Simulation summary

Compound	Symmetry	Method	Peak power factor with electrons at 600 K for 10 fs along the best axis [μW/(cm K²)]	Peak power factor with holes at 600 K for 10 fs along the best axis [μW/(cm K²)]	Conductivity mass with 10²¹ electrons per cm³ at 600 K [mₑ]	Conductivity mass with 10²¹ holes per cm³ at 600 K [mₑ]	Complexity factor with 10²¹ electrons per cm³ at 600 K
CsNbI6	#216	r2SCAN	29.2	38.5	1.89	1.46	1.5